an isolated pair of neutral Ca and Kr atoms, lowest electronic state found, relative to the separate atoms; scalar-relativistic Hartree-Fock (remark: not checked against measurements); interaction energy (0.25 Å apart): 7871.8 eV; interaction energy (0.3 Å apart): 5147.4 eV; interaction energy (0.35 Å apart): 3573.1 eV; interaction energy (0.4 Å apart): 2562.6 eV; interaction energy (0.45 Å apart): 1809.1 eV; interaction energy (0.5 Å apart): 1312.3 eV
antiparallel bilayer SnSe$_2$ halfway between the AbC AcB and AbC BaC stackings, biaxial strain ε = -4%, site order: bottom to top, uppercase = anion; LDA (remark: not checked against measurements); energy relative to AbC AcB stacking: 21.51 meV per unit cell; interlayer spacing between the facing atomic planes: 3.014 Å
the gas-phase reaction HN(CH3)2 + SiCl(OSiH3)3 → HCl + Si(OSiH3)3(N(CH3)2), second reactant: a molecular model of a chloride; surface modeled: silica; ωB97X-D3(BJ); transition-state entropy at 298 K and 1 bar (relative to the separated reactants, singlet path, step 2 of 2): -186.0 J/(mol K); zero-point contribution to the transition-state enthalpy (relative to the separated reactants, singlet path, step 2 of 2): -7.4 kJ/mol
HfN (space group Fm-3m), vacancy-assisted Si migration, substitutional on the Hf site, paired with V_Hf; RPBE on r2SCAN geometries (remark: the same calculation in r2SCAN missed its lab check); activation energy of diffusion at a fixed vacancy concentration: 3.51 eV
the aqueous conversion of [VO2(H2O)4]⁺ (distorted octahedral, singlet) to [VO2(H2O)3]⁺ (trigonal bipyramidal, singlet), balanced by liquid water; PBE0-D3(BJ)/SMD//B3LYP-D4 with no outer waters (remark: not checked against measurements); standard Gibbs energy change at 25 °C: -1.0 kJ/mol
[Cr(HO$_2$)$_3$(H$_2$O)$_3$] species in an aqueous medium, octahedral, quartet, ligand bound by 3 O, protonated at O ×3; ligand, in any protonation state: peroxide; B3LYP-D4/C-PCM with no outer waters; O-H bond length of the most positive H: 0.971 Å; zero-point energy: 333.2 kJ/mol; coordination number of Cr: 6
a-SiO$_2$ with a surface OH coverage of 4.1 per nm², reaction O-H* + Mo(C6H6)2 → O-Mo(C6H6)(C6H6·H)* at a full inhibitor layer of bis(dimethylamino)dimethylsilane (bound by SiMe2(NMe2)2 + H* → SiC4H12N* + C2H7N; 2.1 per nm²), cell footprint 1.45 nm², gas pressure set to 10 Pa; transition-state theory on rev-vdW-DF2//r2SCAN+rVV10 (remark: not checked against measurements; one patch of a glass that a learned potential made; the slab has a lower form; with estimated vibrations); log10 of the rate constant of the reaction from the adsorbed state in s⁻¹ (250 °C): -11.2
bond scission of adsorbed HCOOH that gives CHOH* and O* on molybdenum (111); r2SCAN+rVV10//rev-vdW-DF2 (remark: the same calculation in rev-vdW-DF2 missed its lab check); activation barrier from the adsorbed reactant: 0.77 eV; energy of the transition state relative to the gas-phase reactant: -1.20 eV
gas-phase reaction TiCl3(NEtMe) → TiCl3 + NEtMe; ωB97M(2)//PBE0-D3(BJ) (remark: not checked against measurements); bond dissociation enthalpy at 298 K: 317.5 kJ/mol
amorphous indium gallium zinc oxide with an atomic ratio of In:Ga:Zn = 3:1:1, In atom (bonded to 5 O; 3.84 Å from the defect) at an O vacancy (charge +2; the missing O was bonded to 2 In, 1 Ga and 1 Zn; nearest metals Zn at 2.1 Å, In at 2.5 Å, In at 2.5 Å, Ga at 2.7 Å and In at 3.5 Å); HSE06 on r2SCAN geometries (remark: such values missed their lab check, which had only other elements; a learned potential made the glass; includes a lasting rearrangement of the glass); quadrupole coupling C_Q of ¹¹⁵In: 147 MHz
the aqueous cleavage of the Y-O bond of Y(OH)F(H2O)-OY(OH)2(H2O) (a cluster model of Y2O3) by acid hydrolysis with H3O⁺, 3 further explicit waters, etchant at 1 mol/L, hydrolysis; LC-ωPBE-D3(BJ)/SMD//B3LYP-D4 (remark: this method missed its lab check; includes the metal's uptake of water; the metal may hold too few waters; forms with a further bridge, which can be much lower, were left out); Gibbs energy of the reactant complex relative to the separated reactants (25 °C): -108.9 kJ/mol; Gibbs energy of the transition state relative to the separated reactants (Y-O breaks, 25 °C): -63.1 kJ/mol; Gibbs energy of the product complex relative to the separated reactants (25 °C): -78.5 kJ/mol
*SiH$_3$I → *SiH$_2$I + *H on Mo$_3$Si(110) (Si-terminated); optB88-vdW//rev-vdW-DF2 (remark: not checked against measurements); reaction energy (each species adsorbed separately): 0.22 eV